DFT results

Q: What does HSE06+SOC give for free holes in half-Heusler TiPdSn?
A: The Seebeck coefficient at 600 K (doping 1e+18 per cm³) is 578 μV/K, the Seebeck coefficient at 600 K (doping 1e+19 per cm³) is 530 μV/K, the Seebeck coefficient at 600 K (doping 1e+20 per cm³) is 335 μV/K and the Seebeck coefficient at 600 K (doping 1e+21 per cm³) is 152 μV/K.

Task: estimate the HSE06+SOC result for electrons in the conduction band of Tl2GeS3 (P-1).
Answer: Seebeck coefficient at 600 K (doping 1e+18 per cm³) -628 μV/K, Seebeck coefficient at 600 K (doping 1e+19 per cm³) -431 μV/K, Seebeck coefficient at 600 K (doping 1e+20 per cm³) -249 μV/K and Seebeck coefficient at 600 K (doping 1e+21 per cm³) -99 μV/K

Q: What does HSE06+SOC give for free holes in B1 ScAs?
A: The Seebeck coefficient at 600 K (doping 1e+18 per cm³) is -10 μV/K, the Seebeck coefficient at 600 K (doping 1e+19 per cm³) is -10 μV/K, the Seebeck coefficient at 600 K (doping 1e+20 per cm³) is -9 μV/K and the Seebeck coefficient at 600 K (doping 1e+21 per cm³) is 2 μV/K.

Q: What does HSE06+SOC give for holes in MgGaAlSe4 (I-4)?
A: The Seebeck coefficient at 600 K (doping 1e+18 per cm³) is 720 μV/K, the Seebeck coefficient at 600 K (doping 1e+19 per cm³) is 522 μV/K, the Seebeck coefficient at 600 K (doping 1e+20 per cm³) is 326 μV/K and the Seebeck coefficient at 600 K (doping 1e+21 per cm³) is 151 μV/K.